Computed values

Ca4In4SbAs3 (space group R3m), neutral Ca vacancy (site 2 of 2), 24-atom cell / PBEsol / mean outward displacement of first-shell atoms from the defect site 0.019 Å / largest displacement magnitude among host-lattice atoms 0.194 Å
Al₄RhRu₃ (space group Im-3m), neutral Ru-site vacancy, 32-atom supercell / r2SCAN / mean outward displacement of first-shell atoms from the defect site 0.031 Å / largest displacement magnitude among host-lattice atoms 0.037 Å
AlIn₅P₆ (space group P-4m2), neutral In on the P site (site 3 of 3), 24-atom supercell / PBEsol / mean outward displacement of first-shell atoms from the defect site 0.194 Å / largest displacement magnitude among host-lattice atoms 0.249 Å
titanium mononitride (space group I4/mmm), neutral Ti-site vacancy, -1% biaxial strain in the (001) plane, 32-atom supercell / PBEsol / mean outward displacement of first-shell atoms from the defect site 0.029 Å / largest displacement magnitude among host-lattice atoms 0.059 Å